DFT results

Compound; System; Theory; Remark; ¹⁷O quadrupolar coupling constant C_Q [MHz]
non-crystalline InGaZnO4; "O atom (bonded to 2 In, 1 Ga and 1 Zn; 2.61 Å from the defect) at an O vacancy holding two H (charge 0; as two H on metals; the missing O was bonded to 3 In and 1 Zn; nearest metals Zn at 1.9 Å, In at 2.2 Å, In at 2.2 Å, In at 2.3 Å and Zn at 3.0 Å)"; LAK on r2SCAN geometries; "such values missed their lab check; a learned potential made the glass"; 1.56